cubic Hf₄CoIr₃Sb₄ (P4̄3m, no. 215), uniaxial [111] strain of +3%, laterally clamped by r2SCAN meta-GGA → mean nearest-neighbour distance 2.680 Å, minimum first-shell coordination distance d_min of Ir 2.716 Å, d_max from Ir to its first coordination shell 2.783 Å
trigonal CsLiI₂ (P3̄m1, no. 164) by DFT (PBEsol) → bulk modulus K 15 GPa
rhombohedral AlInO₃ (R3c, no. 161), -0.8% biaxial strain parallel to (0001) by PET-OMAD-S (machine-learned potential) → strain energy 1.810 meV atom⁻¹, direction-averaged in-plane stress σip (positive for tension) -3.589 GPa
CSi9 (Cm) by PET-OMat-S (machine-learned potential) → G_VRH 65.63 GPa, Young's modulus E in the Hill approximation 160.8 GPa, νH 0.226, Vickers hardness (empirical model) 9.910 GPa, aggregate compressional wave velocity VP 8.705 km/s, polycrystalline shear wave velocity 5.183 km/s
CoGe (P63/mmc) by DFT (PBEsol) → enthalpy of formation 0.25 eV per atom
trigonal Pb₂Zn₂Se₂TeS (P3m1, no. 156) by DFT (PBEsol) (remark: without LO-TO splitting) → highest optical phonon frequency at Γ 289 1/cm
Sc3InN4 (P4/mmm), +2% uniaxial strain along [100] by DFT (PBEsol) → c 9.034 Å, ρ_calc 5.423 g/cc, mean nearest-neighbour distance 2.223 Å, minimum first-shell coordination distance d_min of N 2.184 Å, d_max from N to its first coordination shell 2.333 Å, strain averaged over the two transverse directions -0.411 %
hexagonal K₆ZnTe₄ (P6₃mc, no. 186), +2% biaxial strain parallel to (0001) by DFT (PBE) → directionally averaged hole effective mass (harmonic mean) 0.720 m_e, strain energy 2.652 meV atom⁻¹, direction-averaged in-plane stress σip (positive for tension) 0.535 GPa
SrSbFeMnO6 (R3) by PET-OMat-S (machine-learned potential) → c44 64.50 GPa
Sn₃SO₆, nanosheet by GLLB-SC → directionally averaged hole effective mass (harmonic mean) 1.166 m_e
tetragonal Hf₂GeSiO₈ (I4̄m2, no. 119) by PBE0@PBE → calculated Eg 7.62 eV
BiBr3 (P6322), -3% biaxial strain in the (0001) plane by r2SCAN+D3(BJ) → lattice parameter a 6.721 Å, c 6.676 Å, ρ_calc 5.705 g/cc, mean nearest-neighbour distance 2.856 Å, minimum first-shell coordination distance d_min of Bi 2.856 Å, d_max from Bi to its first coordination shell 2.856 Å; vs measured: unstrained BiBr3 (P21/c): density 5720 kg/m³ (298 K)